Computed values

Rh2TaIn (space group I4/mmm) by DFT-r2SCAN -> CIE L* 78, a* (CIELAB colour) -3, CIELAB yellow-blue coordinate b* -2, CIELAB chroma C* 3